* α-cristobalite SiO2(101) with 4.9 single silanols per nm², band of the symmetric C-H stretch of CH3 bonded to N (mixed with the C-H stretch of CH3 bonded to N; 6 modes per cell) at the reacting site after the step Hf-O-H* + Hf(NMe2)4 → Hf-O-Hf(NMe2)3* + HNMe2 (earlier: HfCl4 binds at O-H and loses Cl as HCl, then H2O replaces the grafted group's Cl with OH, releasing HCl (three times)), 1.6 nm² cell: rev-vdW-DF2 (remark: not checked against measurements; the product may have lower forms) IR intensity per cell with the field normal to the surface 180 km/mol
* XeF2 adsorbed on aminated monoclinic HfO2(001), with 3.8 bridging NH2 and 3.8 bridging OH per nm², coverage 0.95 per nm², intact: r²SCAN+rVV10 (remark: the surface is metastable, as it has a lower form; at best metastable, as a reacted form is lower in r2SCAN+rVV10) length of the shortest adsorbate-to-surface F-Hf bond 2.44 Å, maximum adsorption-induced Xe–F bond length change 0.064 Å